Computed values

We ran GGA-PBEsol on a (001) slab of SiO2 (about 9 Å thick, with selenium in place of the outermost oxygen) and found that its CBM depth below vacuum is 4.10 eV.

We ran DFT-LDA on HfSeS in C2/m, #12 and found that its calculated energy band gap is 0.43 eV.

We ran GGA-PBE on the (1 0 0) facet of CoNi2Si6 in Immm, #71 (3.8 Å thick film) and found that its mean nearest-neighbour (NN) spacing is 2.306 Å, its slab thickness d between the centres of the outermost atoms is 2.105 Å and its shortest nearest-neighbor distance is 2.298 Å.

When a neutral bromine vacancy (site 3 of 3) in a sheet of Bi2In2As3Br3 (20-atom supercell) is calculated with rVV10 (remark: doubtful), the workfunction is 4.77 eV.

We ran PET-OMAD-S (machine-learned potential) on InGaAl4P4As2 in C2, #5 and found that its Voigt–Reuss–Hill shear modulus is 37.78 GPa, its E_Hill is 96.93 GPa, its maximum zone-centre phonon frequency ω_max of the modelled cell is 417.8 cm-1, its excess enthalpy over a mechanical mixture of Imm2 GaAl2P2As and Imm2 InAl2P2As is 0.994 meV/atom, its Poisson's ratio from the Hill-averaged bulk and shear moduli is 0.283 and its Vickers hardness (empirical model) is 5.705 GPa.

When ordered W0.5Mo0.5Si2 in Cmmm, #65 is calculated with GGA-PBE (remark: without LO-TO splitting), the maximum zone-center phonon frequency (no LO-TO splitting) is 434 cm-1.

We ran GGA-PBEsol on the (11-20) surface of TaNbN2 in P-6m2 (8.9 Å film) (remark: doubtful: it includes the strain energy of another functional's geometry) and found that its surface energy σ is 3.47 J/m^2.

When the (0 1 0) facet of In3P2As in Imm2, #44 (12.8 Å thick film) is calculated with RPBE, the calculated Eg (direct) is 0.765 eV.

We ran vdW-DF on ordered In0.4Al0.6As in C2, #5 and found that its V/N is 27.1 Å³/atom.

When the (0 1 0) facet of NbW in Cmme, #67 (9.2 Å thick film) is calculated with GGA-PBEsol, the electronic density of states near the Fermi level (within about 0.2 eV) is 0.930 states/eV per atom.

We ran HSE06@PBE on a zinc dopant on a gallium site in a sheet of ordered In0.5Ga0.5Te (sublattice concentration 1/9) and found that its maximum atom-resolved spin moment is 0.062 μ_B.

We ran PBE+D3 on the (11-20) surface of Sr2CaF6 in P-3m1 (7.9 Å film) (remark: doubtful: the pseudopotential, basis or grid may have caused an error) and found that its calculated Eg (direct) is 6.138 eV.

We ran r²SCAN on the (11-20) facet of NaYS2 in R-3m, #166 (6.0 Å thick film) and found that its ionization potential is 4.70 eV.

When a neutral titanium vacancy in LiTi2S4 in Fd-3m, #227 (28-atom cell, chemical potentials of the pure elements) is calculated with PET-OMAD-S (machine-learned potential), the formation enthalpy is 4.39 eV.

When a zinc dopant on a sodium site in NaFeO2 in C2/m, #12 (sublattice concentration 1/8) is calculated with GGA-PBE, the lattice parameter a is 5.359 Å, the unit cell dimension b is 3.023 Å, the cell parameter along the c axis is 5.582 Å, the mean distance between the dopant and its 6 nearest neighbours is 2.212 Å and the atomic volume change ΔΩ/Ω0 is -1.212 %.

We ran GGA-PBEsol on HfTaNbC3 in I4mm, #107 and found that its lowest zone-center optical phonon frequency (negative if imaginary) is 143.9 cm-1.

We ran GGA-PBEsol on the (010) surface of TaWMo in Fmm2 (9.1 Å film) and found that its electronic density of states near the Fermi level (within about 0.2 eV) is 0.795 states/eV per atom.

When the (0001) surface of GaAlO3 in R-3 (4.5 Å film) is calculated with WC, the ionization potential is 6.01 eV.

We ran PBE+rVV10L on the (11-20) surface of WC-type NbN in P-6m2 (8.8 Å film) and found that its workfunction is 4.19 eV. As measured, NbN (phase not stated) has a work function of 3.92 eV.

We ran HSE on a lead dopant on an antimony site (3-fold site) in Sb2S3 in C2/m, #12 (sublattice concentration 1/12) and found that its calculated widest band gap in the vicinity of the Fermi level is 1.119 eV and its maximum atom-resolved spin moment is 0.097 μ_B. As measured, undoped Sb2S3 (orthorhombic, Pnma) has a band gap of 1.7 eV (300 K).

We ran DFT-LDA on the (0 1 0) facet of ordered WGe0.5Si1.5 in Amm2, #38 (9.1 Å thick film) and found that its workfunction is 4.51 eV.

We ran PBE+D3(BJ) on an isolated sheet of Sb2Te3 in R-3m, #166 (1 ML) and found that its CBM depth below vacuum is 4.14 eV.

We ran GGA-PBEsol on ordered FeGe0.5Si0.5 in P-6m2, #187 and found that its formation enthalpy is -0.32 eV atom⁻¹.

We ran r²SCAN on a neutral titanium-on-aluminum antisite (next to 7 Al and 5 Ti) in TiAl3 in C2/m, #12 (24-atom host supercell, Ti-rich regime) and found that its formation enthalpy is -0.30 eV.